First-principles data

Mn5B2Ge in I4/mcm
functional: GGA-PBEsol
enthalpy of formation: -0.36 eV per atom

BaInGe in P3m1, (11-20) surface, 4.6 Å film
functional: HSE
work function Φ: 3.23 eV

Ti4Ru5Si in P4/mmm, no. 123
functional: r²SCAN
N(E) within ~0.4 eV of E_F: 0.211 states/eV per atom

Na2MnGeO4 in Pc, no. 7, neutral Ge vacancy defect, 32-atom supercell
functional: LDA
calculated widest DOS gap near the Fermi level E_F: 0.376 eV
calculated HOMO-LUMO gap: 0.376 eV

MgCu2GeTe4 in I-42m
functional: r2SCAN+rVV10
calculated HOMO-LUMO gap: 0.348 eV

HfVO4 in Pmmm, no. 47
functional: MACE-MPA-0 (machine-learned potential)
Hill shear modulus: 80.02 GPa
modulus of elasticity (Hill average): 212.4 GPa
Hill-averaged Poisson ratio: 0.327
longitudinal sound velocity v_l (polycrystalline): 6.683 km s⁻¹
polycrystalline transverse sound velocity: 3.387 km s⁻¹
Debye temperature derived from elastic moduli: 498.7 K

(110) Mg3MoN4 surface in C2/m, no. 12, 11.2 Å thin film
functional: AM05
remark: doubtful: it includes the strain energy of another functional's geometry
surface energy per unit area: 1.91 J m-2

RuCoNiAl in I-4m2, (100) surface, 7.2 Å film
functional: PBEsol+DMFT
largest paramagnetic-state d-shell local moment at long times: 1.127 μ_B
largest unscreened (instantaneous) d-shell local moment: 1.687 μ_B
quasiparticle mass enhancement factor m*/m_b: 2.078

(10-10) BaIr surface in P6_3/mmc, no. 194, 11.3 Å thin film
functional: HSE
remark: doubtful: the cells may differ in a second way, such as a distortion that only some of them made, so their differences needn't come from the stated change
work function Φ: 2.87 eV

MnAlB in C2/m, (010) surface, 7.3 Å film
functional: r2SCAN+rVV10
remark: doubtful: it includes the strain energy of another functional's geometry
surface energy per unit area: 2.31 J m-2

Nb2Pd9Sb in P4/mmm, neutral Nb vacancy, 24-atom cell, from the pure elements
functional: MS-PBEl
remark: doubtful: it includes the strain energy of another functional's geometry
formation energy E_f: 1.74 eV

MgAl2O4 in Cmcm, no. 63, substitutional Au on the Al site, 1 out of 12
functional: HLE17
calculated widest DOS gap near the Fermi level E_F: 3.564 eV
calculated HOMO-LUMO gap: 0.632 eV

BaAgGa3 in I4mm, no. 107, neutral Ba vacancy defect, 25-atom cell, chemical potentials of the pure elements
functional: LDA
remark: doubtful: it includes the strain energy of another functional's geometry
formation energy E_f: 4.15 eV

ReO3-type WO3, substitutional Ga on the W site, 1 out of 8
functional: GGA-PBEsol
remark: doubtful
calculated widest DOS gap near the Fermi level E_F: 0.224 eV
measured: undoped WO3 (P21/c): band gap 2.7 eV

RbMg4Sb3 in P4/mmm, no. 123, neutral Mg vacancy defect, 32-atom supercell
functional: GGA-PBEsol
average outward displacement of the defect's nearest neighbors: -0.046 angstrom
maximum host-atom displacement Δr_max: 0.096 angstrom

ZrAu2, (100) film, about 7 Å thick
functional: HSE12s
calculated band gap E_g: 0.00 eV

NiAgCu3 in R3m, no. 160
functional: GGA-PBEsol
magnetic moment: 0.03 μB/atom

Ba2Cu4SnGe3 in P-4m2, neutral Ba vacancy, 30-atom cell, from the pure elements
functional: HSE
remark: doubtful: it includes the strain energy of another functional's geometry
formation energy E_f: 3.60 eV

D019 Ti3In in P63/mmc, Mn substituting for Ti, 1 in 18
functional: HSE
DOS spin polarization near E_F: -9.57 %
total magnetization of the cell: 4.346 μ_B
highest spin magnetic moment among all atomic sites: 4.302 μ_B

Al2BAs3 in I-4m2, (100) surface, 9.4 Å film
functional: MACE-MPA-0 (machine-learned potential)
surface energy per unit area: 0.51 J m-2

PoSe3 in Im-3m, Ag substituting for Po, 1 in 16
functional: LDA
remark: doubtful: the cell isn't fully relaxed
ΔE_sub: -0.67 eV

CsRbMgCrH6 in P3m1, no. 156
functional: HSE
Debye temperature derived from elastic moduli: 256.7 K

Cs3Rb2CuSb2 in R-3m, no. 166
functional: SevenNet-l3i5 (machine-learned potential)
atomic volume: 44.4 Å^3/atom

PbCdSn2S4 in C2/m, no. 12
functional: GGA-PBEsol
bulk modulus B: 59 GPa

TiVO4 in P2_1/m, no. 11, substitutional Br on the O site (site 4 of 4), 1 out of 16
functional: PBEsol+U
total magnetization of the cell: 5 μ_B
highest spin magnetic moment among all atomic sites: 1.725 μ_B

(111) vacancy-ordered double perovskite Cs2SnBr6 surface, 6.2 Å thin film
functional: r²SCAN
calculated minimum direct band gap: 2.261 eV

ZrTi2N3 in P-3m1, no. 164, substitutional O on the N site (site 4 of 4), 1 out of 24
functional: r2SCAN+D3(BJ)
remark: doubtful: it includes the strain energy of another functional's geometry
ΔE_sub: -1.51 eV

Mo5Cr3N8 in Pmm2, no. 25, neutral interstitial C, 32-atom cell, chemical potentials of the pure elements
functional: TM
remark: doubtful: it includes the strain energy of another functional's geometry
formation energy E_f: 3.12 eV

cubic SrTiO3
functional: rigid-ion Morse (force field)
bulk modulus B: 169 GPa
measured: bulk modulus 176 GPa (298 K, isothermal)

Al2GaB3N6 in P31m, no. 157
functional: GGA-PBEsol
directional harmonic mean hole mass ⟨1/m_h*⟩⁻¹: 0.839 m0
Hill shear modulus: 142.1 GPa
modulus of elasticity (Hill average): 358.5 GPa
highest zone-center phonon frequency of the computed cell: 1030 cm⁻¹
energy of mixing ΔE_mix (reference states: AlBN2 and GaBN2, both in space group P3m1): -1.652 meV/atom
Hill-averaged Poisson ratio: 0.261

WRu5Al4 in P4/mmm, no. 123, neutral antisite Ru on the Al sublattice (next to 5 Al, 8 Ru and 1 W), 40-atom supercell
functional: r²SCAN
maximum host-atom displacement Δr_max: 0.106 angstrom

Lu2W3O12 in C2/c, no. 15
functional: B1WC
optical absorption threshold at 10 per micron: 5.321 eV
reflectivity R(λ = 589 nm): 12.80 %
real part of the complex refractive index at 589 nm: 2.114
imaginary part of the refractive index at 589 nm: 0.000
real part of the complex refractive index at 193 nm: 2.562
imaginary part of the refractive index at 193 nm: 1.088